First-principles data

At the PET-MAD-S 1.6 (machine-learned potential) level, ordered Cd0.5Zn0.5Se0.5Te0.5 [P3m1] (-3% uniaxial strain parallel to [1-100]) shows an energy relative to the unstrained cell of 4.508 meV/atom and a uniaxial stress, positive in tension of -1.622 GPa. According to Stillinger-Weber (force field), ordered Hg0.8Zn0.2Te [I-4m2] (+1.5% biaxial strain parallel to (110)) has an energy relative to the unstrained cell of 2.258 meV/atom and a mean in-plane stress, positive in tension of 0.739 GPa.